Calculated properties

At the r2SCAN+rVV10 level, the short-circuited TiN(111)/wz-Al$_{0.67}$Sc$_{0.33}$N(0001)/TiN(111) heterostructure with each electrode terminated by its Ti plane (8 cation planes thick, ordered alloy with zigzag chains of the rarer cation, rock-salt TiN strained to fit the film, single domain, with 1/3 O added for each outermost cation at its top interface, polarized away from the top interface, at the interface that the polarization points away from) (remark: not checked against measurements; the electrode is strained by up to 5.6%; an interface reacted; the film reconstructed here) shows a N(film)–Ti(electrode) contacts per unit interface area of 32.6 per nm², a closest N(film)···Ti(electrode) contact of 2.06 Å, an average length of interfacial contacts between N atoms of the film and Ti atoms of the electrode of 2.15 Å, an O(film)–Ti(electrode) contacts per unit interface area of 10.9 per nm², a closest O(film)···Ti(electrode) contact of 2.14 Å and an average length of interfacial contacts between O atoms of the film and Ti atoms of the electrode of 2.18 Å.